DFT results

Task: estimate the transition-state theory on optB88-vdW//r2SCAN+rVV10 (no better than guessing on published processes) result for the initial uptake of bis(cyclopentadienyl)ruthenium after the inhibitor (dimethylamino)trimethylsilane (100 Pa; a full layer wherever it stays) on bare (100) face of TiN vs. amorphous SiO2 with 4.1 OH per nm² (precursor at 10 Pa) (remark: r2SCAN+rVV10 missed its lab check on sticking probabilities; first steps on ideal surfaces, not a film's selectivity; one patch of a glass that a learned potential made; the limits are for a further step that takes 1 s or no time; the slab has a lower form; this approach missed its lab check on selectivity; uptake on SiO2 may be too high; uptake on TiN(100) may be too high).
Answer: lower limit of log10(uptake rate on TiN(100) / uptake rate on SiO2) at 150 °C 31.0, lower limit of log10(uptake rate on TiN(100) / uptake rate on SiO2) at 250 °C 25.3, upper estimate of the log10 relative uptake rate, TiN (100) versus SiO2, at 150 °C 35.4 and upper estimate of the log10 relative uptake rate, TiN (100) versus SiO2, at 250 °C 28.9